Computed values

the gas-phase dissociative electron attachment e⁻ + GaMe3(C2H4) → GaMe2(C2H4) + CH3⁻; ωB97M-V//ωB97X-D3(BJ) (remark: not checked against measurements); thermochemical threshold energy at 0 K: 2.71 eV
gas-phase dissociative ionization e⁻ + MgH(OMe) → Mg(OMe) + H⁺ + 2 e⁻; CCSD(T)//ωB97X-D3(BJ) (remark: not checked against measurements); thermochemical threshold energy at 0 K: 16.57 eV
gas-phase dissociative electron attachment e⁻ + Ti(MeCp)Cl3 → TiCl3⁻ + MeCp; B2GP-PLYP-D3(BJ)//ωB97X-D3(BJ) (remark: not checked against measurements); thermochemical threshold energy at 0 K: 1.57 eV
dissociative electron ionisation of an isolated IrH(CO)$_{2}$ molecule into Ir(CO)$_{2}$⁺, atomic hydrogen and 2 outgoing electrons; ωB97M-V//ωB97X-D3(BJ) (remark: not checked against measurements; a ground state's spin is unsure); thermochemical threshold energy at 0 K: 11.14 eV
gas-phase ion-pair formation e⁻ + Y(iPr-fmd) → Y⁺ + iPr-fmd⁻ + e⁻, iPr-fmd: N,N'-diisopropylformamidinato; B2GP-PLYP-D3(BJ)//ωB97X-D3(BJ) (remark: not checked against measurements; a ground state's spin is unsure); thermochemical threshold energy at 0 K: 8.90 eV
gas-phase ion-pair formation e⁻ + AlCpCl2 → AlCpCl⁺ + Cl⁻ + e⁻; r²SCAN-D4//ωB97X-D3(BJ) (remark: not checked against measurements); thermochemical threshold energy at 0 K: 7.16 eV
gas-phase dissociative ionization e⁻ + Zr(NHMe)4 → Zr(NHMe)3 + NHMe⁺ (rearranged) + 2 e⁻; r²SCAN-D4//ωB97X-D3(BJ) (remark: not checked against measurements); thermochemical threshold energy at 0 K: 9.85 eV
the gas-phase ion-pair formation e⁻ + AsH2(CF3) → AsH2⁺ + CF3⁻ + e⁻; PBE0-D3(BJ)//ωB97X-D3(BJ) (remark: not checked against measurements); thermochemical threshold energy at 0 K: 10.59 eV